Simulation summary

Formula & Case & Theory & Remark & Result \\
\hline
amorphous In-Ga-Zn oxide (In:Ga:Zn = 1:3:2) & O atom (bonded to 1 In, 1 Ga and 1 Zn; 2.87 Å from the defect) at an O vacancy holding one H (charge -1; as H on metal; the missing O was bonded to 2 In, 1 Ga and 1 Zn; nearest metals In at 2.0 Å, In at 2.2 Å, Ga at 2.2 Å, Zn at 2.3 Å and Ga at 3.5 Å) & HSE06 on r2SCAN geometries & such values missed their lab check; a learned potential made the glass; metals trap two of the electrons, and in HSE06 such forms are almost never as stable as charge +1 & ¹⁷O QCC (C_Q) 4.79 MHz \\
amorphous InGaZnO$_{4}$ generated with a cooling rate of 3 K/ps & O atom (bonded to 1 In and 2 Ga at 1.87 to 2.15 Å), defect-free quenched configuration #3 & HSE06 on r2SCAN geometries & such values missed their lab check; a learned potential made the glass & ¹⁷O QCC (C_Q) 5.29 MHz \\
amorphous In-Ga-Zn-O (In:Ga:Zn = 2:2:1) & O atom (bonded to 2 Ga and 1 Zn; 3.31 Å from the defect) at interstitial H (charge -1; as a hydroxyl; nearest metals In at 2.5 Å, Zn at 2.5 Å, In at 2.9 Å, Zn at 3.0 Å and In at 3.2 Å) & r2SCAN & such values missed their lab check; a learned potential made the glass; metals trap two of the electrons, and in HSE06 such forms are almost never as stable as charge +1; includes a lasting rearrangement of the glass & ¹⁷O QCC (C_Q) 5.31 MHz; η (EFG) 0.27 \\
amorphous In-Ga-Zn-O (In:Ga:Zn = 10:1:1) & O atom (bonded to 4 In; to 3 In without the defect; 2.70 Å from the defect) at interstitial H (charge -1; as H on metal; nearest metals In at 1.8 Å, In at 2.7 Å, In at 2.7 Å, In at 3.1 Å and In at 3.1 Å) & LAK on r2SCAN geometries & such values missed their lab check; a learned potential made the glass; usually not the lowest form at this charge & ¹⁷O QCC (C_Q) -3.06 MHz \\
amorphous In-Ga-Zn-O (In:Ga:Zn = 2:1:1) & O atom (bonded to 3 In and 1 Ga; 3.49 Å from the defect) at an O vacancy (charge 0; the missing O was bonded to 2 In and 1 Ga; nearest metals Ga at 1.6 Å, In at 1.7 Å, In at 2.2 Å, Zn at 3.8 Å and In at 3.9 Å) & LAK on r2SCAN geometries & such values missed their lab check; a learned potential made the glass & ¹⁷O QCC (C_Q) 2.59 MHz \\
amorphous In-Ga-Zn-O (In:Ga:Zn = 3:1:2) & O atom (bonded to 2 In and 1 Ga; 3.81 Å from the defect) at an O vacancy (charge +2; the missing O was bonded to 2 In and 1 Ga; nearest metals Ga at 2.4 Å, In at 2.6 Å, Ga at 3.2 Å, In at 3.3 Å and Zn at 3.4 Å) & r2SCAN & such values missed their lab check; a learned potential made the glass; the sign means little, as η is near 1 & ¹⁷O QCC (C_Q) 5.61 MHz; η (EFG) 0.97 \\
amorphous In-Ga oxide (In:Ga = 1:1) & O atom (bonded to 3 Ga; 2.70 Å from the defect) at an O vacancy holding two H (charge 0; as two H on metals; the missing O was bonded to 1 In and 2 Ga; nearest metals Ga at 1.9 Å, Ga at 2.0 Å, In at 2.2 Å, In at 3.2 Å and Ga at 3.2 Å) & r2SCAN & such values missed their lab check; a learned potential made the glass & ¹⁷O QCC (C_Q) 5.99 MHz; η (EFG) 0.28 \\
amorphous In-Ga-Zn-O (In:Ga:Zn = 4:2:3) & O atom (bonded to 2 In and 1 Zn; 2.91 Å from the defect) at an O vacancy holding two H (charge +2; as one H on metal and a hydroxyl; the missing O was bonded to 1 In, 1 Ga and 2 Zn; nearest metals Ga at 1.8 Å, Zn at 2.1 Å, In at 2.5 Å, Zn at 2.9 Å and Zn at 3.5 Å) & r2SCAN & such values missed their lab check; a learned potential made the glass & ¹⁷O QCC (C_Q) 4.78 MHz; η (EFG) 0.56 \\
amorphous In-Ga-Zn-O (In:Ga:Zn = 5:1:6) & O atom (bonded to 1 In and 3 Zn; 3.89 Å from the defect) at interstitial H (charge +1; as a hydroxyl; nearest metals Zn at 2.3 Å, In at 2.4 Å, In at 2.5 Å, Zn at 2.6 Å and In at 3.0 Å) & HSE06 on r2SCAN geometries & such values missed their lab check; a learned potential made the glass & ¹⁷O QCC (C_Q) 2.25 MHz \\
amorphous indium-gallium oxide (3:1 In:Ga) & O atom (bonded to 3 In; 2.58 Å from the defect) at interstitial H (charge -1; as H on metal; nearest metals In at 1.8 Å, In at 2.2 Å, In at 2.5 Å, In at 3.0 Å and In at 3.1 Å) & HSE06 on r2SCAN geometries & such values missed their lab check; a learned potential made the glass; usually not the lowest form at this charge & ¹⁷O QCC (C_Q) 4.86 MHz \\
amorphous In-Ga-Zn-O (In:Ga:Zn = 3:2:1) & O atom (bonded to 1 In, 1 Ga and 2 Zn at 1.87 to 2.20 Å), defect-free quenched configuration #1 & r2SCAN with semicore states & such values missed their lab check; a learned potential made the glass & ¹⁷O QCC (C_Q) -2.21 MHz \\
amorphous In2O3 & O atom (bonded to 3 In; 3.18 Å from the defect) at interstitial H (charge -1; as H on metal; nearest metals In at 1.7 Å, In at 2.0 Å, In at 3.0 Å, In at 3.1 Å and In at 3.1 Å) & LAK on r2SCAN geometries & such values missed their lab check; a learned potential made the glass; usually not the lowest form at this charge; includes a lasting rearrangement of the glass & ¹⁷O QCC (C_Q) 5.53 MHz \\
amorphous indium-zinc oxide (1:1 In:Zn) & O atom (bonded to 1 In and 3 Zn; 2.49 Å from the defect) at interstitial H (charge +1; as a hydroxyl; nearest metals Zn at 2.5 Å, In at 2.6 Å, In at 2.6 Å, Zn at 2.6 Å and Zn at 2.9 Å) & r2SCAN & such values missed their lab check; a learned potential made the glass; includes a lasting rearrangement of the glass & ¹⁷O QCC (C_Q) -2.47 MHz; η (EFG) 0.87 \\
amorphous In-Ga-Zn-O (In:Ga:Zn = 2:1:2) & O atom (bonded to 3 In and 1 Zn at 2.00 to 2.61 Å), defect-free quenched configuration #3 & HSE06 on r2SCAN geometries & such values missed their lab check; a learned potential made the glass & ¹⁷O QCC (C_Q) 3.44 MHz \\
amorphous In-Ga-Zn-O (In:Ga:Zn = 5:1:3) & O atom (bonded to 3 In; 3.42 Å from the defect) at an O vacancy (charge 0; the missing O was bonded to 3 In and 1 Zn; nearest metals In at 1.7 Å, In at 1.9 Å, Zn at 2.2 Å, In at 2.7 Å and In at 3.5 Å) & HSE06 on r2SCAN geometries & such values missed their lab check; a learned potential made the glass & ¹⁷O QCC (C_Q) 5.07 MHz \\
amorphous In-Ga-Zn oxide (In:Ga:Zn = 3:1:1) & O atom (of a hydroxyl; neighbours In at 2.27 Å (which has 6 O), In at 2.28 Å (6 O), In at 2.62 Å (6 O); H at 0.972 Å; 0.97 Å from the defect) at interstitial H (charge +1; as a hydroxyl; nearest metals In at 2.6 Å, In at 2.6 Å, In at 3.0 Å, Ga at 3.2 Å and In at 3.8 Å) & LAK on r2SCAN geometries & such values missed their lab check; a learned potential made the glass & ¹⁷O QCC (C_Q) -6.60 MHz; η (EFG) 0.45 \\
amorphous indium-gallium oxide (1:2 In:Ga) & O atom (bonded to 2 In and 1 Ga at 1.88 to 2.33 Å), defect-free quenched configuration #2 & HSE06 on r2SCAN geometries & such values missed their lab check; a learned potential made the glass; the sign means little, as η is near 1 & ¹⁷O QCC (C_Q) 5.07 MHz \\
amorphous In-Ga-Zn-O (In:Ga:Zn = 1:1:4) & O atom (bonded to 2 In, 1 Ga and 1 Zn; 2.88 Å from the defect) at interstitial H (charge -1; as H on metal; nearest metals Zn at 1.7 Å, In at 1.9 Å, Zn at 2.5 Å, In at 2.9 Å and Zn at 3.2 Å) & r2SCAN & such values missed their lab check; a learned potential made the glass; usually not the lowest form at this charge & ¹⁷O QCC (C_Q) -2.59 MHz; η (EFG) 0.34 \\
amorphous In-Zn oxide (In:Zn = 1:2) & O atom (bonded to 2 In and 2 Zn; 3.30 Å from the defect) at interstitial H (charge -1; as a hydroxyl; nearest metals In at 2.6 Å, Zn at 2.7 Å, In at 2.8 Å, Zn at 2.8 Å and Zn at 2.9 Å) & HSE06 on r2SCAN geometries & such values missed their lab check; a learned potential made the glass; metals trap two of the electrons, and in HSE06 such forms are almost never as stable as charge +1; includes a lasting rearrangement of the glass & ¹⁷O QCC (C_Q) 1.55 MHz \\
amorphous In-Ga-Zn-O (In:Ga:Zn = 1:3:6) & O atom (bonded to 1 In, 1 Ga and 1 Zn; 3.62 Å from the defect) at interstitial H (charge +1; as a hydroxyl; nearest metals Zn at 2.5 Å, In at 2.5 Å, Zn at 2.8 Å, In at 2.8 Å and Zn at 2.8 Å) & HSE06 on r2SCAN geometries & such values missed their lab check; a learned potential made the glass & ¹⁷O QCC (C_Q) 4.28 MHz \\
amorphous indium-zinc oxide (1:3 In:Zn) & O atom (bonded to 1 In and 3 Zn; 3.42 Å from the defect) at interstitial H (charge +1; as a hydroxyl; nearest metals Zn at 2.4 Å, Zn at 2.4 Å, Zn at 2.5 Å, Zn at 2.9 Å and Zn at 2.9 Å) & LAK on r2SCAN geometries & such values missed their lab check; a learned potential made the glass & ¹⁷O QCC (C_Q) 4.44 MHz \\